A surface Ta atom (bonded to 5 N, and to N of the adsorbate; 0.5 Å below the adsorbate-free surface's top heavy atom; one of 3 alike) beside intact adsorbed Hf(NMe2)4 on uncovered, distorted (100) face of TaN in its cubic phase (coverage 0.65 per nm²) was studied in PBEsol ΔSCF on r2SCAN+rVV10 geometries (remark: its lab check passed, but had no case like this; the thin slab distorts; the surface is metastable, as it has a lower form; the slab is probably too thin, so it may be 0.4 eV off; its calibration, in a metal, may not carry over), where its BE(Ta 4f7/2) relative to the Fermi edge with single-line experimental calibration equals 23.74 eV.

A surface Ta atom (bonded to 10 Ta, and to Ru of the adsorbate; 0.1 Å below the adsorbate-free surface's top heavy atom) beside reacted RuO4 (split into ORu (on Ta) and 3 × O (on Ta)) on clean Ta(110) (coverage 0.81 per nm²) was studied in RPBE ΔSCF on r2SCAN+rVV10 geometries (remark: its lab check passed, but had no case like this; other products may be lower), where its BE(Ta 4f7/2) relative to the Fermi edge with single-line experimental calibration equals 21.85 eV and its Ta 4f7/2 binding energy shift relative to the substrate peak equals 0.28 eV.